| crystal | system | functional | remark | result |
|---|---|---|---|---|
| adsorbate-free Co (0001) facet | C atom (bonded to H and 2 C; one of 3 alike) of intact adsorbed benzene, areal coverage of 1.19 per square nanometer | r2SCAN on r2SCAN+rVV10 geometries | - | Bader atomic charge q(C) in the electronic ground state -0.24 e; Bader charge of C with the core hole (hole charge included) -1.24 e; Bader electron gain ΔN of the adsorbate in response to core ionization (overestimates the transferred charge) 0.83 |
| dehydrated a-SiO2 surface carrying free OH groups (1.4 per nm²) alongside strained, exposed Si atoms | C atom (in C2H6N; bonded to 3 H and N; one of 2 alike) of reacted Ta(NMe2)5 (split into C8H24N4Ta (on O) and C2H6N (on Si)), areal coverage of 0.69 per square nanometer | r2SCAN on r2SCAN+rVV10 geometries | one small patch, and a learned potential made the glass; the surface is metastable, as it has a lower form; other products may be lower | Bader atomic charge q(C) in the electronic ground state 0.42 e; Bader charge of C with the core hole (hole charge included) -0.75 e; Bader electron gain ΔN of the adsorbate in response to core ionization (overestimates the transferred charge) 0.09; spread of initial-state C 1s binding-energy shifts over like sites (maximum minus minimum) 0.13 eV |
| bare Mo(110) | C atom (in CH3Al; bonded to 3 H and Al) of reacted AlHMe2 (split into CH3Al (on Mo), H (on Mo) and CH3 (on Mo)), coverage 0.89 per nm² | r2SCAN on r2SCAN+rVV10 geometries | other products may be lower; a charge-transfer final state, so the main line may lie higher | Bader charge of C with the core hole (hole charge included) -1.37 e; Bader electron gain ΔN of the adsorbate in response to core ionization (overestimates the transferred charge) 0.90 |
| clean (110) surface of RuAl | C atom (bonded to 3 H and N, and to Ru of the surface; one of 2 alike) of intact adsorbed Sn(NMe2)4, areal coverage of 1.00 per square nanometer | r2SCAN on r2SCAN+rVV10 geometries | partly dissociated, with a bond stretched by over 18%; at best metastable, as a reacted form is lower | Bader atomic charge q(C) in the electronic ground state 0.29 e; Bader charge of C with the core hole (hole charge included) -0.78 e; Bader electron gain ΔN of the adsorbate in response to core ionization (overestimates the transferred charge) 0.67 |
| bare monoclinic ZrO2(-111) | C atom (in C2H6N; bonded to 3 H and N; one of 2 alike) of the adsorbed product of the step Hf(NMe2)4 → Hf(NMe2)3* + NMe2*, coverage 0.75 per nm² | r2SCAN on r2SCAN+rVV10 geometries | the product may have lower forms | Bader atomic charge q(C) in the electronic ground state 0.41 e; Bader charge of C with the core hole (hole charge included) -0.75 e; Bader electron gain ΔN of the adsorbate in response to core ionization (overestimates the transferred charge) 0.21; spread of initial-state C 1s binding-energy shifts over like sites (maximum minus minimum) 0.31 eV |
| Ir(111), with a quarter layer of O in fcc hollows (2×2) | C atom (bonded to 3 H and N; one of 6 alike) of intact adsorbed SiH(NMe2)3, coverage 0.98 per nm² | r2SCAN on r2SCAN+rVV10 geometries | at best metastable, as a reacted form is lower | Bader atomic charge q(C) in the electronic ground state 0.36 e; Bader charge of C with the core hole (hole charge included) -0.77 e; Bader electron gain ΔN of the adsorbate in response to core ionization (overestimates the transferred charge) 0.36; spread of initial-state C 1s binding-energy shifts over like sites (maximum minus minimum) 0.11 eV |
| pristine (010) facet of Pnma NiSi (smallest lattice constant b) | C atom (in C3H9Si; bonded to 3 H and Si; one of 3 alike) of reacted SiMe3Cl (split into C3H9Si (on Si) and Cl (on Si)), areal coverage of 0.89 per square nanometer | r2SCAN on r2SCAN+rVV10 geometries | the thin slab distorts; the surface is metastable, as it has a lower form; other products may be lower | Bader atomic charge q(C) in the electronic ground state -0.77 e; Bader charge of C with the core hole (hole charge included) -1.41 e; Bader electron gain ΔN of the adsorbate in response to core ionization (overestimates the transferred charge) 0.75; spread of initial-state C 1s binding-energy shifts over like sites (maximum minus minimum) 0.10 eV |
| Si(100)-(2×1) with the dangling bond of every dimer atom saturated by one H | C atom (in C5H13O2Si; bonded to 2 H and 2 C) of the adsorbed product of the step Si-H* + Si(nPr)(OMe)3 → Si-Si(nPr)(OMe)2* + MeOH, areal coverage of 0.85 per square nanometer | r2SCAN on r2SCAN+rVV10 geometries | the product may have lower forms | Bader atomic charge q(C) in the electronic ground state 0.05 e; Bader charge of C with the core hole (hole charge included) -1.08 e; Bader electron gain ΔN of the adsorbate in response to core ionization (overestimates the transferred charge) 0.31 |
| hydroxylated (-111) face of monoclinic-phase HfO2 bearing 2.3 terminal and 2.3 bridging OH groups per square nanometer | C atom (in C8H13HfO; bonded to 3 H and O) of the adsorbed product of the step O-H* + Hf(MeCp)2Me(OMe) → O-Hf(MeCp)Me(OMe)* + MeCpH, areal coverage of 0.76 per square nanometer | r2SCAN on r2SCAN+rVV10 geometries | the product may have lower forms | Bader atomic charge q(C) in the electronic ground state 0.45 e; Bader charge of C with the core hole (hole charge included) -0.59 e; Bader electron gain ΔN of the adsorbate in response to core ionization (overestimates the transferred charge) 0.16 |
| 4H-SiC | complex of substitutional phosphorus on the silicon site and a silicon monovacancy (PSi–VSi), 4H polytype, charge -3, on the Si site with 4 C at 1.88 to 1.89 Å and the Si site with 4 C at 1.89 to 1.90 Å | r2SCAN | - | C Bader charge (one atom, 1.2 Å from the defect center) -2.45 e; C Bader charge (one atom, 2.1 Å from the defect center) -2.46 e; average Bader charge of 2 C atoms 2.6 Å from the defect center -2.65 e; average Bader charge of 2 Si atoms 2.6 Å from the defect center 2.75 e; average Bader charge of 2 Si atoms 2.7 Å from the defect center 2.72 e; average Bader charge of 2 C atoms 3.0 Å from the defect center -2.50 e |
| clean a-InGaZnO4 slab | C atom (bonded to 3 H and Al; one of 2 alike) of intact adsorbed AlMe2(OiPr), areal coverage of 0.86 per square nanometer | r2SCAN on r2SCAN+rVV10 geometries | one small patch, and a learned potential made the glass | Bader atomic charge q(C) in the electronic ground state -0.69 e; Bader charge of C with the core hole (hole charge included) -1.34 e; Bader electron gain ΔN of the adsorbate in response to core ionization (overestimates the transferred charge) 0.11 |
| Ru(0001)-(2×2) with 0.25 ML of O in hcp sites | C atom (bonded to 3 H and C; 1.6 Å above the adsorbate-free surface's top heavy atom) of intact adsorbed C2H6, areal coverage of 0.99 per square nanometer | r2SCAN on r2SCAN+rVV10 geometries | - | Bader atomic charge q(C) in the electronic ground state -0.04 e; Bader charge of C with the core hole (hole charge included) -1.11 e; Bader electron gain ΔN of the adsorbate in response to core ionization (overestimates the transferred charge) 0.31 |
| bare Cu(111) | C atom (bonded to N and 2 C; C-N 1.36 Å, C-C 1.39 to 1.41 Å) of intact adsorbed benzotriazole, coverage 1.14 per nm² | r2SCAN on r2SCAN+rVV10 geometries | - | Bader atomic charge q(C) in the electronic ground state 0.34 e; Bader charge of C with the core hole (hole charge included) -0.82 e; Bader electron gain ΔN of the adsorbate in response to core ionization (overestimates the transferred charge) 0.85 |
| adsorbate-free W (110) facet | C atom (in C6H5S; bonded to 2 C and S, and to W of the surface) of reacted PhSH (split into C6H5S (on W) and H (on W)), areal coverage of 0.88 per square nanometer | r2SCAN on r2SCAN+rVV10 geometries | other products may be lower | Bader atomic charge q(C) in the electronic ground state -0.34 e; Bader charge of C with the core hole (hole charge included) -1.23 e; Bader electron gain ΔN of the adsorbate in response to core ionization (overestimates the transferred charge) 0.98 |
| distorted cubic TaN(100) without adsorbates | C atom (bonded to 3 H and Al) of intact adsorbed AlMe3, areal coverage of 0.65 per square nanometer | r2SCAN on r2SCAN+rVV10 geometries | the thin slab distorts; the surface is metastable, as it has a lower form | Bader atomic charge q(C) in the electronic ground state -0.72 e; Bader charge of C with the core hole (hole charge included) -1.40 e; Bader electron gain ΔN of the adsorbate in response to core ionization (overestimates the transferred charge) 0.36 |
| hydroxyl-terminated α-Al2O3(0001) at a bridging OH coverage of 15.3 nm⁻² | C atom (in C2F3O2; bonded to 3 F and C) of the adsorbed product of the step OH* + CF3COOH → O2CCF3* + H2O, areal coverage of 0.73 per square nanometer | r2SCAN on r2SCAN+rVV10 geometries | the product may have lower forms | Bader atomic charge q(C) in the electronic ground state 1.84 e; Bader charge of C with the core hole (hole charge included) 0.94 e; Bader electron gain ΔN of the adsorbate in response to core ionization (overestimates the transferred charge) 0.11 |